Calculated properties

Pt8In2As (P4/mmm), (100) surface, ending in Pt3In2 over Pt5As by r2SCAN meta-GGA => vacuum work function 4.49 eV